First-principles data

W((CH3)3CN)(N(CH3)2) adsorbed on Si-terminated tetragonal WSi2(112)
functional: rev-vdW-DF2
remark: this method missed its lab check
formation energy (against W(s), CH4(g), NH3(g) and H2(g)): 2.88 eV

otherwise H-terminated 4H-SiC(000-1), reaction SiHCl(g) → SiHCl* (addition to dangling bonds; the Si atom bridges the two sites) at two neighbouring top atoms (bare C and bare C), 0.98 nm² cell
functional: RPBE//r2SCAN+rVV10
remark: r2SCAN+rVV10 missed its lab check on barriers; a spin crossing wasn't calculated; the saddle may be that of another motion
activation barrier (from the adsorbed state): 0.05 eV
transition-state energy (relative to the separated reactants): -2.24 eV
reverse barrier: 1.77 eV

Σ3 (111)[1-10] symmetric tilt grain boundary in bcc Nb
functional: r2SCAN + Landauer transport
remark: this method missed its lab check; a lower structure of the clean boundary exists; may not be converged
specific resistance: 0.434 fΩ m²
mean electron reflection probability: 44.9 %
Landauer conductance per area: 1.034 ×10¹⁵ S/m²

the gas-phase reaction Rh(Me-amd)(C2H4)2 → Rh(C2H4)2 + Me-amd, Me-amd: N,N'-dimethylacetamidinato
functional: PBE0-D3(BJ)
Rh-N distance to the leaving ligand in the reactant: 2.068 Å
total Wiberg-Mayer bond order to the leaving ligand: 0.83
Bader charge on the leaving ligand in the reactant: -0.43 e
electronic dissociation energy to unrelaxed fragments: 402 kJ/mol

hydroxylated α-cristobalite SiO2(101) with 4.9 single silanols per nm², reaction O-SiMe3* + [AlMe2(OiPr)]2 → O-Al2Me3(OiPr)2* + SiMe4 (inhibitor's displacement; following O-H* + SiMe3(NMe2) → O-SiMe3* + HNMe2; the grafted Si is bonded to one O of the surface), 1.63 nm² cell
functional: rev-vdW-DF2//r2SCAN+rVV10
remark: not checked against measurements
activation barrier (from the adsorbed state): 2.83 eV
transition-state energy (relative to the separated reactants): 2.01 eV
reverse barrier (from the adsorbed products): 3.17 eV
overall barrier (largest rise from any state to a later one, desorption included): 2.83 eV

gas-phase dissociative ionization e⁻ + SnEt3 → SnEt2 + C2H5⁺ + 2 e⁻
functional: CCSD(T)//ωB97X-D3(BJ)
remark: not checked against measurements
thermochemical threshold energy at 0 K: 9.63 eV

adsorbed Cl atom on GaN(10-10) with every outermost Ga capped by one OH and every outermost N by one H, coverage 1.01 per nm²
functional: r2SCAN+rVV10
shortest bond from adsorbate Cl to surface O: 2.37 Å
shortest hydrogen bond (O-H···Cl, from the surface's H to the acceptor): 2.36 Å

reaction Mo(C6H6)* → Mo(cyclo[CCHCHCHCHCH])* + H* on Mo(321)
functional: r2SCAN+rVV10//rev-vdW-DF2
remark: the same calculation in rev-vdW-DF2 missed its lab check; the barrier may be far too high, as the path may not begin at the reactant's lowest pose
activation barrier from the adsorbed reactant: 1.04 eV

HNEtMe adsorbed on bare monoclinic HfO2(-111), coverage 0.76 per nm², intact
functional: ωB97M-V//r2SCAN+rVV10
adsorption energy (negative if bound): -1.77 eV

8-formula-unit anatase TiO2 cell containing 1 substitutional Pb_Ti and 2 interstitial H_i, lowest arrangement found, stress-free, space group P2
functional: r2SCAN+rVV10
remark: not checked against measurements
mean bond length of Ti: 1.931 Å
shortest bond of Ti: 1.820 Å
effective coordination number of Ti: 5.6
largest displacement of Ti from its ideal site: 0.29 Å
mean bond length of Pb: 2.491 Å
shortest bond of Pb: 2.450 Å

fluorine interstitial in low-density a-InGaZnO4 with a density of 5.24 g cm⁻³, at a site where it rests at charge -1 as a fluoride ion, with F bonded to Zn at 2.00 Å, Zn at 2.03 Å, Fermi level at the conduction band minimum, against ½F2
functional: HSE06 (relaxed in HSE06)
remark: a learned potential made the glass; not checked against measurements; one site in one model
formation energy (charge -1): -3.43 eV

Nb(CH3)3Cl2(a) → Nb(CH2)(CH3)2Cl2(a) + H(a) on the Si-terminated (10-12) face of NbSi2
functional: harmonic transition-state theory on RPBE//rev-vdW-DF2
remark: a bond is so stretched that an adsorbate may be little more than its pieces; the barrier may be too low, as DFT didn't follow the whole path
log10 of the backward rate constant in s⁻¹ (300 °C, per site at unit coverages): -1.9

tetragonal-phase (P4mm) PbTiO3(001) with RuO2-terminated SrRuO3(001) top and bottom contacts shorted together, 17 cation planes thick, ending in PbO, at -1% biaxial strain, cubic perovskite SrRuO3 strained to fit the film, abrupt single-domain model
functional: r2SCAN+rVV10
remark: not checked against measurements; carriers spilled into the film in r2SCAN+rVV10, so barriers and fields reflect a pinned band edge, not the interface
out-of-plane polarization in the film's middle as a share of the bulk's: 79 %

diamond cubic Si (Fd-3m), interstitial Al, charge +1
functional: HSE06 (partly with r2SCAN force constants) + T-matrix
remark: not checked against measurements; from a small supercell, whose images affect the defect strongly
resonant phonon-scattering frequency: 7.1 THz

pristine (010) facet of Pnma NiSi (smallest lattice constant b), F atom (bonded to Si of the surface) of reacted SiF4 (split into F3Si (on Si) and F (on Si)), coverage 0.89 per nm²
functional: r2SCAN ΔSCF on r2SCAN+rVV10 geometries
remark: its lab check passed, but had no case like this; the thin slab distorts; the surface is metastable, as it has a lower form; other products may be lower
core-level F 1s binding energy (from the Fermi level, calibrated to one measured line): 685.07 eV

the reaction RhCl(PF3)2* + AlH2* → Rh(PF3)2* + AlH2Cl* on Rh(111)
functional: optB88-vdW//rev-vdW-DF2
remark: the same calculation in rev-vdW-DF2 missed its lab check; a bond is so stretched that an adsorbate may be little more than its pieces
activation barrier from the separately adsorbed reactants: 0.20 eV